First-principles data

| crystal | symmetry | functional | ⟨d_NN⟩ (Mo site, 2-fold coordination) [Å] |
|---|---|---|---|
| MoV2N | C2/m | r2SCAN | 2.161 |